## amorphous In-Ga-Zn-O (In:Ga:Zn = 3:1:1), metal with a share of the trapped electrons at an O vacancy holding one H (charge -1; with two electrons trapped on metals)
LAK ΔSCF on r²SCAN geometries results
remark: not checked against measurements; a learned potential made the glass; without the cell's charged background, about 0.2 eV higher per unit of positive charge; most sites may ionize in a larger cell; some sites include a lasting rearrangement of the glass; most sites are probably less stable than at charge +1
core-level In 3d binding-energy shift (relative to its element's mean in the defect-free film, mean over 33 sites where that is In): -0.44 eV
core-level In 3d binding-energy shift (relative to its element's mean in the defect-free film, lowest of 33 sites where that is In): -0.98 eV
core-level In 3d binding-energy shift (relative to its element's mean in the defect-free film, highest of 33 sites where that is In): -0.10 eV
core-level In 3d binding-energy shift (relative to its element's mean in the defect-free film, mean over the 7 sites where it's bonded to 3 O): -0.65 eV
core-level In 3d binding-energy shift (relative to its element's mean in the defect-free film, mean over the 21 sites where it's bonded to 4 O): -0.41 eV
core-level In 3d binding-energy shift (relative to its element's mean in the defect-free film, mean over the 3 sites where it's bonded to 5 O): -0.34 eV

## BN (F-43m), Ni on B's site, net spin 2 μB at charge +1 and 3 μB at charge 0
HISS results
remark: such barriers missed their lab check, and real ones can be far lower
classical capture barrier from the configuration-coordinate curves (hole capture at charge 0): 0.01 eV
Marcus capture barrier (hole capture at charge 0): 0.01 eV

## hydroxylated wz-ZnO(0001) with 5.6 bridging OH per nm², etch step *Zn + *OH + HF(g) + NH3(g) → *Zn-F + H2O(g) + NH3(g) (HF turning OH into H2O, with NH3 as the proton's relay), 1.08 nm² cell
r²SCAN+rVV10 results
remark: not checked against measurements; a higher saddle may lie on the way; a lower path may exist; the polar slab has an unscreened field; the saddle covers only a later part of the step; the saddle covers only part of the step
reverse barrier (from the adsorbed products): 0.25 eV

## a-Ga-Zn-O (cation ratio Ga:Zn = 2:1), O atom (neighbours Ga at 1.83 Å (which has 4 O), Ga at 1.93 Å (4 O), Ga at 2.11 Å (5 O); 1.51 Å from the defect) at an O vacancy (charge +2; the missing O was bonded to 3 Ga; nearest metals Ga at 1.9 Å, Ga at 1.9 Å, Ga at 2.1 Å, Ga at 3.2 Å and Zn at 3.5 Å)
LAK on r²SCAN geometries results
remark: such values missed their lab check; a learned potential made the glass; includes a lasting rearrangement of the glass
quadrupole coupling C_Q of ¹⁷O: 5.18 MHz
field-gradient asymmetry η: 0.38